Simulation summary

| crystal | space group | case | functional | E_strained − E_unstrained [meV/atom] | σ (uniaxial, tension positive) [GPa] |
|---|---|---|---|---|---|
| In₂GaAlAs₄ | No. 160 | -2.25% [0001] uniaxial strain | LDA | 4.441 | -2.488 |